gaseous MoCl4(NCMe)2⁻, quartet, anion of: bis(acetonitrile)tetrachloromolybdenum | ωB97X-D3(BJ) | Hirshfeld charge on the Mo atom 0.41 e | Hirshfeld charge on each Cl atom -0.43 e | Hirshfeld charge on each acetonitrile ligand 0.16 e | Hirshfeld spin population on the Mo atom 2.38 | Hirshfeld spin population on each Cl atom 0.10 | Hirshfeld spin population on each acetonitrile ligand 0.11
gaseous MoCp(CO)(NO), name: carbonyl(cyclopentadienyl)(nitrosyl)molybdenum | ωB97X-D3(BJ) | Hirshfeld charge on the Mo atom 0.43 e | Hirshfeld charge on the cyclopentadienyl ligand -0.04 e | Hirshfeld charge on the carbonyl ligand -0.14 e | Hirshfeld charge on the nitrosyl ligand -0.26 e
gaseous Mo(MeCp)(CO)(NO), name: carbonyl(methylcyclopentadienyl)(nitrosyl)molybdenum | ωB97X-D3(BJ) | Hirshfeld charge on the Mo atom 0.43 e | Hirshfeld charge on the methylcyclopentadienyl ligand -0.03 e | Hirshfeld charge on the carbonyl ligand -0.14 e | Hirshfeld charge on the nitrosyl ligand -0.26 e
gaseous Mo(tBu)F5⁻, doublet, anion of: (tert-butyl)pentafluoromolybdenum | ωB97X-D3(BJ) | Hirshfeld charge on the Mo atom 0.85 e | Hirshfeld charge on the tert-butyl ligand -0.34 e | least positive Hirshfeld charge on one F atom -0.34 e | most positive Hirshfeld charge on one F atom -0.29 e | Hirshfeld spin population on the Mo atom 0.84 | Hirshfeld spin population on the tert-butyl ligand 0.00
gaseous MoCp(CO)2⁻, singlet, anion of: dicarbonyl(cyclopentadienyl)molybdenum | ωB97X-D3(BJ) | Hirshfeld charge on the Mo atom 0.26 e | Hirshfeld charge on the cyclopentadienyl ligand -0.43 e | Hirshfeld charge on each carbonyl ligand -0.41 e
gaseous Mo(C4H6)(CO)2, name: (butadiene)dicarbonylmolybdenum | ωB97X-D3(BJ) | Hirshfeld charge on the Mo atom 0.44 e | Hirshfeld charge on the butadiene ligand -0.15 e | least positive Hirshfeld charge on one carbonyl ligand -0.19 e | most positive Hirshfeld charge on one carbonyl ligand -0.10 e
gaseous MoCl6, name: molybdenum hexachloride | ωB97X-D3(BJ) | Hirshfeld charge on the Mo atom 0.73 e | Hirshfeld charge on each Cl atom -0.12 e
gaseous MoCl5(SMe2)⁺, singlet, cation of: pentachloro(dimethyl sulfide)molybdenum | ωB97X-D3(BJ) (remark: a ground state's spin is unsure) | Hirshfeld charge on the Mo atom 0.72 e | least positive Hirshfeld charge on one Cl atom -0.05 e | most positive Hirshfeld charge on one Cl atom 0.04 e | Hirshfeld charge on the dimethyl sulfide ligand 0.38 e